Calculated properties

O interstitial defect in amorphous InGaZnO4, at a site where it rests at charge 0 as a peroxide ion, with O bonded to Ga at 1.94 Å, Ga at 2.32 Å, and O bonded to Ga at 1.89 Å, Zn at 2.27 Å, Zn at 2.36 Å by HSE06 (remark: a learned potential made the glass; not checked against measurements, and a related check on crystals missed; the RPA puts such levels lower in energy; one site in one model) -> (0/2-) defect level below the bottom of the conduction band 1.12 eV